Simulation summary

compound	symmetry	method	Drude plasma energy ħω_p [eV]
Nb3CP	Cmcm	r²SCAN, from the optical spectrum	4.50
rock-salt LuTe	Fm-3m	r²SCAN+rVV10, from the optical spectrum	6.21